compound, system, method, separation between iron and its 5th closest neighboring nitrogen atom [Å], separation between iron and its 6th closest neighboring nitrogen atom [Å]
c-BN, "Fe(i), net charge: +1, unpaired electrons: 1", r2SCAN, 1.98, 2.00